Relaxed structures from a DFT study of CO adsorbed on hydroxylated monoclinic ZrO2(001), with 7.5 bridging OH per nm²

They can include metastable forms and reference structures, such as a clean host or a free molecule. Learned potentials proposed many of the starting structures, and made any amorphous part.

A slab (CH16O73Zr32), relaxed in r2SCAN+rVV10 with the first 36 atoms held:
122
Lattice="10.2553 0 0 0 10.4642 0 0 0 29" pbc="T T F"
H 3.344 1.965 5.001
H 8.471 1.965 5.001
H 3.344 7.197 5
H 8.47 7.197 5.002
O 3.894 1.322 5.456
O 9.021 1.323 5.457
O 3.893 6.554 5.456
O 9.021 6.554 5.457
H 0.603 0.282 5.557
H 5.73 0.278 5.562
H 0.602 5.511 5.561
H 5.73 5.51 5.561
O 4.349 3.903 5.783
O 9.478 3.904 5.783
O 4.349 9.136 5.783
O 9.477 9.136 5.783
O 1.222 0.825 6.076
O 6.349 0.824 6.078
O 1.222 6.057 6.077
O 6.349 6.056 6.077
Zr 3.026 5.014 6.702
Zr 8.153 5.014 6.702
Zr 3.026 10.246 6.702
Zr 8.154 10.246 6.702
Zr 5.121 2.435 6.93
Zr 10.249 2.435 6.93
Zr 5.122 7.667 6.93
Zr 10.249 7.667 6.93
O 1.74 3.493 7.247
O 6.868 3.492 7.246
O 1.74 8.725 7.247
O 6.868 8.724 7.247
O 3.649 1.244 8.036
O 8.777 1.244 8.037
O 3.649 6.476 8.036
O 8.777 6.476 8.037
O 4.067 3.924 8.341
O 9.199 3.925 8.338
O 4.069 9.157 8.338
O 9.197 9.157 8.337
O 0.86 1.639 8.844
O 5.987 1.642 8.847
O 0.862 6.87 8.847
O 5.986 6.874 8.846
Zr 2.493 2.802 9.242
Zr 7.626 2.8 9.239
Zr 2.497 8.032 9.241
Zr 7.625 8.032 9.238
Zr 4.757 0.224 9.675
Zr 9.885 0.223 9.674
Zr 4.758 5.455 9.675
Zr 9.891 5.453 9.678
O 1.315 4.282 10.003
O 6.446 4.289 9.983
O 1.311 9.514 9.994
O 6.44 9.518 9.988
O 3.185 1.34 10.628
O 8.316 1.336 10.627
O 3.185 6.569 10.632
O 8.318 6.568 10.628
O 3.66 3.883 10.931
O 8.793 3.875 10.92
O 3.657 9.11 10.921
O 8.785 9.11 10.917
O 0.404 0.926 11.564
O 5.521 0.92 11.571
O 0.401 6.154 11.578
O 5.528 6.151 11.565
Zr 2.1 4.996 11.894
Zr 7.22 4.987 11.871
Zr 2.093 10.225 11.874
Zr 7.216 10.224 11.872
Zr 4.345 2.43 12.313
Zr 9.484 2.423 12.311
Zr 4.346 7.648 12.311
Zr 9.463 7.652 12.308
O 0.897 3.54 12.692
O 6.024 3.528 12.659
O 0.87 8.789 12.685
O 6.004 8.779 12.675
O 2.768 1.297 13.225
O 7.908 1.292 13.218
O 2.765 6.539 13.236
O 7.881 6.523 13.22
O 3.228 3.997 13.534
O 8.349 3.978 13.498
O 3.215 9.21 13.504
O 8.334 9.211 13.496
O 5.074 1.771 14.321
O 10.217 1.755 14.338
O 5.062 7.004 14.32
O 10.164 7.019 14.324
Zr 1.725 2.787 14.624
Zr 6.855 2.769 14.594
Zr 1.692 8.009 14.596
Zr 6.84 8.014 14.608
Zr 3.823 0.213 14.834
Zr 8.933 0.209 14.855
Zr 8.917 5.449 14.856
Zr 3.792 5.482 14.921
O 0.497 4.431 15.399
O 5.647 4.398 15.358
O 5.677 9.699 15.381
O 0.507 9.675 15.451
O 2.474 1.286 15.793
O 7.592 1.304 15.784
H 1.121 5.091 15.784
O 2.275 6.472 15.758
O 7.57 6.541 15.789
H 1.153 10.346 15.759
H 6.295 10.302 15.84
H 6.243 4.967 15.876
O 3.022 9.048 16.004
O 2.961 3.877 16.117
O 8.078 3.884 16.078
O 8.099 9.108 16.075
H 3.534 3.217 16.516
H 8.631 3.239 16.527
H 8.645 8.456 16.521
H 2.785 9.093 16.933
C 4.473 6.464 17.208
O 4.495 7.007 18.192

A slab (CH16O73Zr32), relaxed in r2SCAN+rVV10 with the first 36 atoms held:
122
Lattice="10.2553 0 0 0 10.4642 0 0 0 29" pbc="T T F"
H 3.344 1.965 5.001
H 8.471 1.965 5.001
H 3.344 7.197 5
H 8.47 7.197 5.002
O 3.894 1.322 5.456
O 9.021 1.323 5.457
O 3.893 6.554 5.456
O 9.021 6.554 5.457
H 0.603 0.282 5.557
H 5.73 0.278 5.562
H 0.602 5.511 5.561
H 5.73 5.51 5.561
O 4.349 3.903 5.783
O 9.478 3.904 5.783
O 4.349 9.136 5.783
O 9.477 9.136 5.783
O 1.222 0.825 6.076
O 6.349 0.824 6.078
O 1.222 6.057 6.077
O 6.349 6.056 6.077
Zr 3.026 5.014 6.702
Zr 8.153 5.014 6.702
Zr 3.026 10.246 6.702
Zr 8.154 10.246 6.702
Zr 5.121 2.435 6.93
Zr 10.249 2.435 6.93
Zr 5.122 7.667 6.93
Zr 10.249 7.667 6.93
O 1.74 3.493 7.247
O 6.868 3.492 7.246
O 1.74 8.725 7.247
O 6.868 8.724 7.247
O 3.649 1.244 8.036
O 8.777 1.244 8.037
O 3.649 6.476 8.036
O 8.777 6.476 8.037
O 4.071 3.925 8.338
O 9.195 3.925 8.341
O 4.069 9.157 8.338
O 9.196 9.156 8.338
O 0.861 1.639 8.845
O 5.988 1.639 8.845
O 0.859 6.873 8.847
O 5.989 6.87 8.845
Zr 2.497 2.8 9.239
Zr 7.622 2.802 9.242
Zr 2.497 8.03 9.239
Zr 7.624 8.032 9.241
Zr 4.757 0.223 9.674
Zr 9.885 0.224 9.675
Zr 4.763 5.454 9.678
Zr 9.886 5.456 9.677
O 1.317 4.291 9.984
O 6.443 4.283 10.001
O 1.31 9.511 9.993
O 6.438 9.512 9.995
O 3.187 1.336 10.625
O 8.313 1.338 10.629
O 3.189 6.567 10.629
O 8.313 6.569 10.633
O 3.664 3.877 10.918
O 8.788 3.881 10.93
O 3.656 9.109 10.92
O 8.785 9.109 10.921
O 0.397 0.92 11.563
O 5.532 0.93 11.562
O 0.398 6.155 11.573
O 5.531 6.158 11.573
Zr 2.09 4.987 11.872
Zr 7.23 4.998 11.891
Zr 2.088 10.223 11.872
Zr 7.219 10.226 11.875
Zr 4.358 2.426 12.307
Zr 9.473 2.422 12.312
Zr 4.338 7.65 12.31
Zr 9.47 7.654 12.316
O 0.898 3.521 12.653
O 6.021 3.551 12.69
O 0.869 8.791 12.694
O 5.989 8.795 12.69
O 2.785 1.29 13.214
O 7.891 1.299 13.225
O 2.752 6.525 13.224
O 7.896 6.534 13.237
O 3.222 3.98 13.495
O 8.36 3.992 13.533
O 3.205 9.21 13.501
O 8.331 9.216 13.499
O 10.218 1.742 14.312
O 5.084 1.769 14.332
O 5.048 7.007 14.326
O 10.188 7.014 14.339
Zr 1.735 2.756 14.585
Zr 6.849 2.795 14.621
Zr 1.716 8.014 14.614
Zr 6.823 8.019 14.605
Zr 3.814 0.213 14.852
Zr 8.931 0.22 14.851
Zr 3.79 5.449 14.857
Zr 8.932 5.475 14.912
O 0.533 4.393 15.328
O 5.629 4.441 15.413
O 0.5 9.651 15.445
O 5.638 9.667 15.438
O 2.475 1.298 15.78
O 7.613 1.329 15.791
H 6.247 5.069 15.841
O 2.444 6.54 15.792
O 7.479 6.524 15.778
H 1.129 4.959 15.852
H 1.125 10.234 15.914
H 6.259 10.238 15.928
O 2.952 3.878 16.074
O 8.085 3.899 16.122
O 2.962 9.116 16.078
O 8.079 9.119 16.073
H 3.499 3.236 16.533
H 8.624 3.219 16.535
H 3.508 8.469 16.531
H 8.653 8.509 16.54
C 9.65 6.203 17.319
O 9.665 6.551 18.388

A slab (CH16O73Zr32), relaxed in r2SCAN+rVV10 with the first 36 atoms held:
122
Lattice="10.2553 0 0 0 10.4642 0 0 0 29" pbc="T T F"
H 3.344 1.965 5.001
H 8.471 1.965 5.001
H 3.344 7.197 5
H 8.47 7.197 5.002
O 3.894 1.322 5.456
O 9.021 1.323 5.457
O 3.893 6.554 5.456
O 9.021 6.554 5.457
H 0.603 0.282 5.557
H 5.73 0.278 5.562
H 0.602 5.511 5.561
H 5.73 5.51 5.561
O 4.349 3.903 5.783
O 9.478 3.904 5.783
O 4.349 9.136 5.783
O 9.477 9.136 5.783
O 1.222 0.825 6.076
O 6.349 0.824 6.078
O 1.222 6.057 6.077
O 6.349 6.056 6.077
Zr 3.026 5.014 6.702
Zr 8.153 5.014 6.702
Zr 3.026 10.246 6.702
Zr 8.154 10.246 6.702
Zr 5.121 2.435 6.93
Zr 10.249 2.435 6.93
Zr 5.122 7.667 6.93
Zr 10.249 7.667 6.93
O 1.74 3.493 7.247
O 6.868 3.492 7.246
O 1.74 8.725 7.247
O 6.868 8.724 7.247
O 3.649 1.244 8.036
O 8.777 1.244 8.037
O 3.649 6.476 8.036
O 8.777 6.476 8.037
O 4.068 3.925 8.341
O 9.199 3.925 8.338
O 4.068 9.156 8.338
O 9.197 9.157 8.338
O 0.861 1.638 8.844
O 5.988 1.64 8.845
O 0.862 6.87 8.845
O 5.986 6.873 8.847
Zr 2.494 2.802 9.242
Zr 7.625 2.8 9.239
Zr 2.496 8.032 9.24
Zr 7.625 8.03 9.239
Zr 4.758 0.224 9.674
Zr 9.885 0.223 9.674
Zr 4.758 5.457 9.677
Zr 9.891 5.454 9.678
O 1.315 4.283 10.002
O 6.445 4.291 9.984
O 1.31 9.512 9.995
O 6.438 9.512 9.992
O 3.186 1.338 10.628
O 8.315 1.336 10.625
O 3.186 6.57 10.632
O 8.317 6.567 10.629
O 3.661 3.881 10.93
O 8.792 3.877 10.918
O 3.657 9.109 10.922
O 8.784 9.109 10.92
O 0.405 0.93 11.562
O 5.524 0.92 11.563
O 0.404 6.159 11.574
O 5.526 6.155 11.572
Zr 2.103 4.998 11.891
Zr 7.218 4.987 11.872
Zr 2.092 10.226 11.875
Zr 7.216 10.223 11.871
Zr 4.345 2.422 12.312
Zr 9.486 2.427 12.307
Zr 4.342 7.655 12.316
Zr 9.466 7.651 12.31
O 6.026 3.521 12.653
O 0.893 3.552 12.69
O 0.861 8.796 12.69
O 5.997 8.791 12.693
O 2.764 1.3 13.225
O 7.913 1.29 13.214
O 2.768 6.535 13.237
O 7.881 6.525 13.224
O 3.232 3.992 13.533
O 8.35 3.98 13.495
O 3.203 9.217 13.5
O 8.333 9.21 13.501
O 5.091 1.742 14.312
O 10.213 1.769 14.333
O 5.061 7.014 14.337
O 10.176 7.008 14.327
Zr 1.722 2.796 14.621
Zr 6.863 2.756 14.585
Zr 1.696 8.019 14.605
Zr 6.843 8.014 14.614
Zr 3.804 0.221 14.851
Zr 8.942 0.213 14.852
Zr 8.917 5.449 14.857
Zr 3.805 5.476 14.912
O 5.661 4.393 15.328
O 0.501 4.441 15.413
O 0.51 9.667 15.439
O 5.627 9.65 15.445
O 2.486 1.33 15.791
O 7.603 1.298 15.781
H 1.119 5.069 15.842
O 2.353 6.526 15.779
O 7.571 6.54 15.792
H 6.257 4.957 15.851
H 1.131 10.237 15.929
H 6.253 10.234 15.915
O 2.958 3.9 16.122
O 8.08 3.878 16.074
O 2.95 9.12 16.073
O 8.09 9.116 16.078
H 3.495 3.219 16.535
H 8.627 3.236 16.532
H 3.52 8.512 16.546
H 8.636 8.468 16.53
C 4.551 6.224 17.308
O 4.589 6.599 18.368
